Computed values

calcium dodecaboride (CaB₁₂) (space group Fm3̄m), (1 1 0) surface; r2SCAN+rVV10; WF 3.83 eV
Sc3Cu4Ge4 (space group Immm), (114) surface; r2SCAN meta-GGA; WF 4.27 eV
SiSe (space group Cmc21); r2SCAN meta-GGA; Eb (hydrogenic donor) 104.1 meV; donor Bohr radius 7.5 Å; static relative permittivity εr screening a point charge 9.4
AlMo (space group P4/nmm), (0 0 1) surface; r2SCAN meta-GGA; WF 3.70 eV
ZrZnCuTe₃ (space group C2/m), (0 0 1) surface; r2SCAN+rVV10 (remark: perhaps lowered by a distortion); surface energy 0.34 J m-2
Ca₃BN₃ (space group P4/mmm), neutral N monovacancy; r2SCAN meta-GGA; M_tot(with vacancy) − M_tot(pristine) 0.00 μ_B
C15 Laves phase Pd₂Ba (space group Fd3̄m), (3 3 1) surface; r2SCAN meta-GGA; WF 2.65 eV
Co₄Zr₄Ge₇ (space group I4/mmm); r2SCAN meta-GGA; site magnetic moment (max.) 0.58 μ_B; saturation magnetization 0.00 T; Fermi-level spin polarization magnitude 0.00 %; energy of the lowest non-ferromagnetic order relative to the ferromagnetic state -6 meV per magnetic atom